HfOs2Al2 (space group I4/mmm, no. 139), (110)-oriented surface; r²SCAN; surface energy per unit area 2.57 J/m2
Mg2SnSiN4 (space group Pc, no. 7); HSE06; calculated minimum direct band gap 3.82 eV; bandgap calculated with spin–orbit coupling (SOC) 3.63 eV
Ra3Pd2 (space group P63/mmc); r²SCAN; formation energy -0.40 eV atom⁻¹
Ta2MnAl3 (space group P63/mmc), (10-10) surface; r²SCAN; work function 4.24 eV
Hf5Ru8In5 (space group Cmmm, no. 65), (100)-oriented surface; r²SCAN (remark: on (100), next to In); ΔE‡_diss from H2(g) (r²SCAN) 1.13 eV; r2SCAN transition-state energy for H2 dissociation 1.13 eV; dissociative chemisorption energy of H2 with fragments on neighbouring sites at the r²SCAN level 0.52 eV
Hf3Ti3C5O (space group Cm, no. 8); r²SCAN; total magnetic moment per atom 0.00 μB/atom
Li2TaNbO6 (space group R3, no. 146); a fit to the RPA's screening (on r²SCAN's bands); inverse range of the dielectric screening 1.40 Å⁻¹
Hf3ZrO8 (space group C2/c, no. 15); r²SCAN; formation energy -3.75 eV atom⁻¹
hcp Mg (space group P6_3/mmc, no. 194); r²SCAN+rVV10; density ρ 1.80 g/cm3; cohesive energy 1.82 eV atom⁻¹; electronic density of states at the Fermi level N(EF) 0.364 per eV per atom [observed: density 1730 kg/m³ (298 K), cohesive energy 1.53 eV per atom (hcp, 0 K)]
UZnAsN (space group R-3m, no. 166); r²SCAN; density ρ 9.23 g/cm3; energy relative to the most stable decomposition products -6 meV atom⁻¹; cohesive energy 4.70 eV atom⁻¹
LiSi2As3 (space group Cc, no. 9); r²SCAN+rVV10; total magnetic moment per atom 0.00 μB/atom
BaMgO2 (space group P3121); r²SCAN; formation energy -2.81 eV atom⁻¹
PbCdBr4 (space group I4_1/a, no. 88); r²SCAN+rVV10; shear modulus G 6 GPa; elastic modulus (E) 18 GPa
Sc2AlSi2 (space group P4/mbm), (310) surface; r²SCAN; surface energy per unit area 1.34 J/m2
Co21Cu6Al25Ge2 (space group Pmmm, no. 47), neutral cobalt monovacancy (V_{Co}); r²SCAN; net magnetic moment of the vacancy supercell relative to the pristine supercell -1.08 μ_B
AlTe (space group C2/m, no. 12); DD-RSH-CAM with spin-orbit coupling; calculated DD-RSH-CAM minimum direct gap minus fundamental gap 0.20 eV
Sc6Ta3C8 (space group P-31m); r²SCAN; cell volume per atom 12.8 A^3/atom
Mn2Sc3In2Ti4N8 (space group P-3m1); r²SCAN; formation energy -1.56 eV atom⁻¹
KBe4P3 (space group R-3m); HSE06; calculated minimum direct band gap 2.35 eV
HgGaIO6 (space group P-31c, no. 163); r²SCAN+rVV10; calculated minimum direct band gap 1.15 eV; bandgap calculated with spin–orbit coupling (SOC) 1.03 eV
Cs2Rb2Ge4Ta2O15 (space group C2, no. 5); PBEsol; mean surface energy of the equilibrium morphology 0.34 J/m2; proportion of the equilibrium particle surface occupied by the dominant facet type 70 %
Pb3InRu4O14 (space group C2); r²SCAN; formation energy -1.27 eV atom⁻¹
LaCrB4 (space group Pbam, no. 55), (110)-oriented surface; r²SCAN; work function 2.59 eV
La2Pt6Si (space group R-3m, no. 166); LDA; B0 185 GPa
r-BS, (0001)-oriented surface; r²SCAN+rVV10; surface energy per unit area 0.15 J/m2
Co2AlGe (space group Pmma, no. 51); r²SCAN; B0 187 GPa
Be2Sn3Se3S3Cl4 (space group P-1); r²SCAN; cell volume per atom 28.0 A^3/atom
AgCr2F7 (space group Imma, no. 74); r²SCAN; calculated minimum direct band gap 1.45 eV
Hf3Pd3Sb4 (space group I-43d, no. 220); HSE06; calculated energy gap 0.97 eV
LuPaO4 (space group P4/mmm, no. 123); r²SCAN; formation energy -3.98 eV atom⁻¹
Li3Cd2Zn2NbS8 (space group P-4, no. 81); r²SCAN; B0 43 GPa
Mn3In3TiSbO12 (space group R3, no. 146); r²SCAN+U; total magnetic moment per atom 0.00 μB/atom